First-principles data

Within GFN1-xTB (tight binding), SnSi5 (I-4m2, tetragonal) is found to have a shear modulus (VRH average) of 36.32 GPa, a modulus of elasticity (Hill average) of 94.82 GPa, a C11 of 136.2 GPa, a C12 of 41.67 GPa, a C13 of 63.62 GPa and a C33 of 120.5 GPa.
CuLaMgP2 (P3m1, trigonal) was studied in PET-MAD-S 1.6+D3(BJ) (machine-learned potential), where its shear modulus (VRH average) equals 44.55 GPa, its modulus of elasticity (Hill average) equals 112.4 GPa, its C11 equals 148.9 GPa, its C12 equals 44.98 GPa, its C13 equals 49.74 GPa and its C33 equals 122.7 GPa.